CaPd₄Ag₂ in I4/mmm was studied in r2SCAN, where its ε_2^inter(0.5 eV) equals 52, its ε_2^inter(0.75 eV) equals 45, its ε_2^inter(1 eV) equals 31, its ε_2^inter(1.25 eV) equals 20, its ε_2^inter(1.5 eV) equals 15 and its ε_2^inter(2 eV) equals 14.
Within r2SCAN, CaLaNi₄Sn₂ in P6̄m2 is found to have an ε_2^inter(3 eV) of 7.7 and an ε_2^inter(5 eV) of 6.4.
Within r2SCAN, Y₅IrPd₄ in P4/mmm is found to have an ε_2^inter(3 eV) of 6.2 and an ε_2^inter(5 eV) of 10.
Ca₂Cu in C2/m was studied in r2SCAN, where its ε_2^inter(3 eV) equals 3.4 and its ε_2^inter(5 eV) equals 2.6.